Simulation summary

ZnInGaO4 in R3m, Fe on Zn's site, ordered model, charge +2, 4 unpaired electrons, no free-carrier scattering, 1e20 defects/cm³
functional: r2SCAN + T-matrix and Boltzmann transport
remark: this method missed its lab check on dopants that give free carriers; the defect's scattering is probably a little low; leaves out scattering by the defect's spin or reorientation; the real, disordered material conducts heat much less well
lattice thermal conductivity along the c axis at room temperature: 15.4 W/m-K